Zr3N2 (0001) (R-3c) (film thickness 10.4 Å) was studied in r²SCAN, where its workfunction equals 4.52 eV.
Within AM05, ordered Zr0.5Ti0.5CoSb (P-4m2) (remark: doubtful: it includes the strain energy of another functional's geometry) is found to have a TiCoSb–ZrCoSb mixing energy (F-43m endmembers as reference) of 18.10 meV atom⁻¹.
Experimentally, bulk CaCl2 (Pnnm) has a band gap of 10.5 eV (single crystal, XPS and quantum yield). Within HSE06@PBE, a sheet of CaCl2 (R-3m) (2 layers) is found to have a calculated lowest direct bandgap of 7.307 eV.
Neutral mercury on the zinc site (site 1 of 4) in ordered Hg0.2Zn0.8Te (Cm) (30-atom simulation cell) was studied in GGA-PBE, where its average outward relaxation of the first-neighbor shell around the defect equals 0.148 Å and its displacement d_max of the most displaced host atom equals 0.159 Å.
Ga4Sb2AsP (P-42m) was studied in PET-OMat-S (machine-learned potential), where its modulus of rigidity (Hill average) equals 34.37 GPa, its polycrystalline Young's modulus (Hill) equals 84.74 GPa, its maximum zone-centre vibrational frequency of the computational cell equals 296.8 1/cm and its Ga4As3P–Ga4Sb3P mixing energy (P-43m endmembers as reference) equals 17.32 meV atom⁻¹.
A platinum-for-cobalt substitution in fluorite-type cobalt disilicide (Fm-3m) (1 out of 8) was studied in MACE-MPA-0 (machine-learned potential), where its substitutional energy equals 0.26 eV.
A neutral nitrogen vacancy defect in NaNCO (R3m) (32-atom simulation cell) was studied in GGA-PBE, where its cell spin magnetic moment equals 0.998 μB and its maximum site-projected spin moment equals 0.305 μB.
Experimentally, MoSi2 (I4/mmm) has a work function of 4.73 eV. Within GGA-PBE, C11b molybdenum disilicide (001) (film thickness 7.8 Å) is found to have a workfunction of 4.45 eV.
In experiments on bulk Ag (Fm-3m), the band gap is 0 eV (a metal, no gap). hcp elemental silver (11-20) (P6_3/mmc) (film thickness 8.6 Å) was studied in BLYP, where its calculated band-gap energy equals 0.00 eV.
B substituting for N (next to 4 Nb and 2 Ti) in TiNbCN (I-4m2) (25% B) was studied in rev-vdW-DF2, where its N(E) within ~0.4 eV of EF equals 0.332 states/eV per atom.
FeRb4SbCl12 (P4/mmm) was studied in GGA-PBE, where its N(E) within ~0.4 eV of EF equals 0.202 states/eV per atom, its DOS spin polarization near EF equals 34.88 % and its maximum site-projected spin moment equals 3.879 μB.
Within GGA-PBE, the (010) surface of PtNiSi2 (Pmn21) (5.4 Å film) is found to have a N(E) within ~0.2 eV of EF of 0.643 states/eV per atom.